{"compound": "F occupying the oxygen site in a-InGaZnO4 cooled from the melt at 270 K/ps", "system": "O site, original bond lengths 1.93 Å (Zn), 2.06 Å (In), 2.13 Å (In)", "method": "DD-PBE0", "remark": "a learned potential made the glass; not checked against measurements; one site in one model", "transition level below conduction band (+1/-1) [eV]": -0.70}
{"compound": "cobalt substituted for silicon at the Σ11 (113)[1-10] symmetrical tilt grain boundary in fluorite-structured CoSi2", "system": "1 antisite/0.94 nm²", "method": "r²SCAN", "remark": "not checked against measurements", "segregation energy from a substitutional site in bulk CoSi2 (negative if bound) (most stable site) [eV]": -0.90}
{"compound": "bare Si(100), with buckled dimers (p(2×2)) versus amorphous Si2N2O with 1.7 NH2, 3.4 OH and 3.4 NH per nm²", "system": "initial uptake of AsH3 with no inhibitor, partial pressure of the precursor: 10 Pa", "method": "transition-state theory on HSE06-D3(BJ)//r2SCAN+rVV10 (no better than guessing on published processes)", "remark": "r2SCAN+rVV10 missed its lab check on sticking probabilities; first steps on ideal surfaces, not a film's selectivity; one patch of a glass that a learned potential made; the slab has a lower form; this approach missed its lab check on selectivity", "log10 of the uptake rate on bare Si over that on Si2N2O (400 °C)": 15.4}
{"compound": "HfO2(-111) (monoclinic, hydroxylated, terminal OH 2.3/nm², bridging OH 2.3/nm²)", "system": "gain peak (mostly the O-H stretch of hydrogen-bonded OH bonded to two Hf) in the infrared difference spectrum (after less before, reacting groups only, field normal to the surface, 20 cm-1 line width) of the step OH* + EtSH → SEt* + H2O, 1.3 nm² per periodic cell", "method": "r2SCAN+rVV10", "remark": "such values missed their lab check in r2SCAN+rVV10; the product may have lower forms", "harmonic wavenumber [cm-1]": 3254}
{"compound": "Si(100)-(2×1), with one H on each dimer atom", "system": "reaction Ru(tmm)(CO)3 → Ru(tmm)(CO)2* + CO (Ru(tmm)(CO)3 = tricarbonyl(trimethylenemethane)ruthenium), 1.18 nm² cell, gas at 10 Pa", "method": "transition-state theory on r2SCAN+rVV10", "remark": "this method missed its lab check on sticking probabilities; with estimated vibrations", "log10 of the net rate per site in s⁻¹, ignoring competing reactions (150 °C)": -16.0, "log10 of the net rate per site in s⁻¹, ignoring competing reactions (250 °C)": -12.8, "log10 of the net rate per site in s⁻¹, ignoring competing reactions (350 °C)": -10.6, "log10 of the net rate per site in s⁻¹, ignoring competing reactions (450 °C)": -9.0}
{"compound": "reaction Ir(CH2CHCHCH2)Cp(g) + 18 H2O(g) → Ir(s) + 9 CO2(g) + 47/2 H2(g)", "method": "ωB97M-V with measured sublimation enthalpies", "remark": "this method missed its lab check", "reaction enthalpy at 298 K [eV]": 6.16}
{"compound": "alpha-quartz SiO2", "space_group": "P3221", "system": "interstitial B, charge +2, spin 1/2, about C1 symmetry, nucleus: O with 2 Si at 1.59 to 1.63 Å, 2.67 Å from the atom with the most spin", "method": "DD-PBE0 on HSE06 geometries", "remark": "this charge is never the stable one", "isotropic ¹⁷O hyperfine coupling a [MHz]": -28.9, "axial ¹⁷O hyperfine coupling b (A∥ = a + 2b) [MHz]": -7.95, "quadrupole coupling eQVzz/h of ¹⁷O [MHz]": -5.39, "net spin on the atom (in its Voronoi cell) [electrons]": 0.058}
{"compound": "adsorbed PH3 on Ru(0001)", "method": "rev-vdW-DF2", "remark": "this method missed its lab check on binding energies; some starts fell apart, so it may be short-lived", "harmonic free energy of adsorption at 10 Pa (200 °C) [eV]": -0.50, "harmonic free energy of adsorption at 10 Pa (300 °C) [eV]": -0.28, "harmonic free energy of adsorption at 10 Pa (400 °C) [eV]": -0.06}
{"compound": "gaseous W(OMe)5", "method": "PBE0-D3(BJ)", "shortest W-O distance (centre to ligand) [Å]": 1.854, "longest W-O distance (centre to ligand) [Å]": 1.936, "intrinsic atomic orbital charge on the central W [e]": 1.82, "Bader charge on the central W [e]": 2.80}
{"compound": "β-Si3N4(0001) with 6.0 F and 6.0 NH per nm² and adsorbed SiCl4", "system": "intact molecule, surface coverage 0.67 nm^-2", "method": "RPA+rSE@PBEsol//r2SCAN+rVV10", "remark": "not checked against measurements", "adsorption energy (negative if bound) [eV]": -0.35}
{"compound": "TiCpCl3 adsorbed on Si-terminated C54-TiSi2(111) precovered with 8.8 Cl per nm²", "system": "1.36 nm² cell", "method": "RPBE//rev-vdW-DF2", "remark": "the same calculation in rev-vdW-DF2 missed its lab check on clean surfaces; the surface itself rearranges; the layer rearranges into a lower form than its reference; the search may have missed a lower arrangement of the layer; may include a further rebuilding of the surface", "adsorption energy (negative if bound) [eV]": 0.32, "change in adsorption energy from the clean surface (positive if weaker) [eV]": -0.04}
{"compound": "GaN (P63mc) with Sn on 2.08% of the Ga sites (9.2×10²⁰ cm⁻³)", "system": "periodic array of neutral dopants, at the undoped r2SCAN lattice, site symmetry 3m", "method": "r²SCAN", "remark": "not checked against measurements", "mean nearest-neighbor distance of Sn [Å]": 2.058, "shortest nearest-neighbor distance of Sn [Å]": 2.055, "longest nearest-neighbor distance of Sn [Å]": 2.067, "displacement of Sn from the lattice site [Å]": 0.00, "mean nearest-neighbor distance of the replaced atom in the undoped host [Å]": 1.948}